| formula | symmetry | method | result |
|---|---|---|---|
| AlTcGe | P4/mmm | HSE06 | theoretical E<sub>g</sub> 0.00 eV |
| BiNbO4 | C2/c | r2SCAN+rVV10 | bulk modulus B 149 GPa |